DFT results

HSE03 gives a neutral Cu vacancy (site 2 of 3) in ZrCu7Al5 [Cm] (26-atom cell) a density of states within about 0.4 eV of the Fermi level of 0.282 states/eV per atom.
DFT-r2SCAN gives MoW3Ru10Cu2 [Imm2] a density of states within about 0.4 eV of the Fermi level of 0.732 states/eV per atom and an energy of mixing from W2Ru5Cu and Mo2Ru5Cu in the Amm2 structure of -0.053 meV/atom.
DFT-r2SCAN gives beta-strontium disilicide [I41/amd] a density of states within about 0.4 eV of the Fermi level of 0.282 states/eV per atom.
HISS predicts that BaPd2Al [R-3m] has a density of states within about 0.4 eV of the Fermi level of 0.394 states/eV per atom.
SOGGA predicts that the O(i) (q = 0) defect in Ti6In2N [P-3m1] (27 atoms/cell) has a density of states within about 0.4 eV of the Fermi level of 1.066 states/eV per atom.
MN15-L gives LaRuIrB2 [I-4m2] a density of states within about 0.4 eV of the Fermi level of 0.327 states/eV per atom.
DFT-PBEsol gives Ba2SrMgO [P4/mmm] a density of states within about 0.4 eV of the Fermi level of 0.795 states/eV per atom.
r2SCAN+SOC predicts that the V(Ge) (q = 0) defect in Sr2Pd3Ge [R-3m] (24 atoms/cell) has a density of states within about 0.4 eV of the Fermi level of 0.383 states/eV per atom.
DFT-r2SCAN gives the Ga(Si) defect (9-fold site) in BaRh6Si4 [P-6m2] (1 in every 12 substituted) a density of states within about 0.4 eV of the Fermi level of 0.367 states/eV per atom.
DFT-r2SCAN predicts that the In(Ag) (q = 0) defect in AgIn2Sn2 [I4mm] (25 atoms/cell) has a density of states within about 0.4 eV of the Fermi level of 0.457 states/eV per atom.
optB88-vdW predicts that Ti substituting for Nb in NbVSb4 [Cm] (1 in 6) has a density of states within about 0.4 eV of the Fermi level of 0.408 states/eV per atom.
AM05 gives the P(Se) defect (3-fold site) in a sheet of PtTa2S2Se4 (8.33% P-doped) a density of states within about 0.4 eV of the Fermi level of 0.204 states/eV per atom.
DFT (LDA) predicts that WPt5 [R32] has a density of states within about 0.4 eV of the Fermi level of 0.879 states/eV per atom.
Experiment gives Ni3Fe (Pm-3m) an ordered moment of 3.1 μB (single crystal, for Fe, 300 K, atomically ordered, neutron scattering). HSE03 predicts that awaruite (Ni3Fe) has a density of states within about 0.4 eV of the Fermi level of 0.321 states/eV per atom, a spin polarisation near the Fermi level of -29.67 % and a largest spin moment on one atom of 3.516 μB.
DFT-HSE06 gives the In(Ga) defect in LaPdGa [P31m] (1 in every 9 substituted) a density of states within about 0.4 eV of the Fermi level of 0.515 states/eV per atom.
DFT-PBEsol gives the Au(Ir) defect (site 2 of 3) in WIr2Rh [Amm2] (1 in every 16 substituted) a density of states within about 0.4 eV of the Fermi level of 0.626 states/eV per atom.